[HSE] theta-Al2O3 (space group C2/m), vacancy of O next to a vacancy of O: metastable transition level ε(2+/+) measured from the VBM = 3.42 eV, metastable transition level ε(2+/+) measured down from the CBM = 3.15 eV, metastable transition level ε(+/0) measured from the VBM = 3.42 eV, metastable transition level ε(+/0) measured down from the CBM = 3.15 eV
[r2SCAN+rVV10] cubic C(100) grown on orthorhombic CaZrO3(010): interface dipole = 1.89 eV
[r²SCAN] Ga2Pt4Y (space group P42/mnm): electric field gradient V_zz at Pt = -8.83 ×10²¹ V/m², asymmetry parameter of the electric field gradient at Pt = 0.16
[r2SCAN+rVV10] AuCoTe4 (space group P2/m): size of the Au NMR quadrupolar coupling C_Q = 327 MHz, highest nuclear quadrupole resonance frequency of gold = 166 MHz
[r²SCAN] AlSrBa (space group I4mm): electric field gradient V_zz at Ba = -1.17 ×10²¹ V/m², asymmetry parameter of the electric field gradient at Ba = 0.00, size of the Ba NMR quadrupolar coupling C_Q = 6.67 MHz, highest nuclear quadrupole resonance frequency of barium = 3.33 MHz, electric field gradient V_zz at Sr = 3.17 ×10²¹ V/m², asymmetry parameter of the electric field gradient at Sr = 0.00
[r²SCAN] Ir2ScB2 (space group I4/mmm): electric field gradient V_zz at Ir = 25.9 ×10²¹ V/m², asymmetry parameter of the electric field gradient at Ir = 0.00
[r2SCAN+rVV10] Cs8Au3Br4F (space group R-3m), 197Au Mössbauer spectrum: quadrupole splitting ΔE_Q of Au = 0.23 mm/s, electric field gradient V_zz at Au = 1.89 ×10²¹ V/m², asymmetry parameter of the electric field gradient at Au = 0.97
[r2SCAN + SOC] Pd3PtAg (space group C2/m): Pt orbital moment for magnetization along [−0.37 0 1] = 0.122 μB